First-principles data

When the phosphorus–hydrogen complex (P<sub>Si</sub>–H<sub>i</sub>) in beta-Si<sub>3</sub>N<sub>4</sub> (space group P6<sub>3</sub>/m) (charge -1, spin 1/2, about C1 symmetry, nucleus: N with 2 Si at 1.65 to 1.66 Å, 2.51 Å from the atom with the most spin) is calculated with r2SCAN on HSE06 geometries (remark: this charge is never the stable one), the e²Qq/h (¹⁴N) is -1.21 MHz and the spin-up minus spin-down electron count in the atom's Voronoi cell is 0.099 electrons.